DFT results

GGA-PBE gives Mg2CdZnO4 (P4/mmm) (P4mm order with 57% unlike pairs) a relative energy taking the P4mm atomic ordering with 29% unlike-species pairs as zero of 2.910 meV/atom.